DFT results

an O vacancy with added H and F near the interface of GeO2 on Ge(001), 0.4 Å into the amorphous GeO2 from interface 1 by DFT-HSE06 (remark: one site in one model) → integrated spin density in charge state +1 1 Bohr magnetons, Hirshfeld spin on the main spin-bearing atom, Ge, q = +1 0.46 Bohr magnetons
reaction Al(hfac)(CH3)* → Al(CH3)* + hfac* on Al/Cu-terminated η2-CuAl(001) (axes b < c < a), hfac: hexafluoroacetylacetonate by optB88-vdW//rev-vdW-DF2 (remark: this method puts whole depositions too far uphill) → reaction energy with each species adsorbed separately 1.14 eV
the reaction NiCp(NO)* → Ni(NO)* + (Cp)* on Ni-terminated δ-Ni2Si(100) (axes b < a < c) precovered with 4.8 I per nm², 1.05 nm² cell by harmonic transition-state theory on RPBE//rev-vdW-DF2 (remark: the saddle has no imaginary mode on a rigid slab; may be too fast, as any rise to the separated fragments isn't counted) → common logarithm of the reaction probability per surface collision from the gas phase at 300 °C, layer blocking not included -20.3
gaseous ScH(NMe2), name: (dimethylamido)hydridoscandium by ωB97M-V//ωB97X-D3(BJ) (remark: not checked against measurements) → adiabatic IP 5.79 eV